crystal; system; theory; remark; thermodynamically stable charge state with the Fermi level at the Si valence band maximum [e]; stable defect charge at the n-type limit of the Si gap (E_F = E_CBM) [e]
interstitial H near the interface of SiO2 on Si(001) under 1.5% biaxial compression; 8.3 Å into Si, measured from interface 1, 2 Si bonds (q = +1), 1 Si bonds (q = -1); TASK; "one site in one model; shallow levels aren't counted"; 1; -1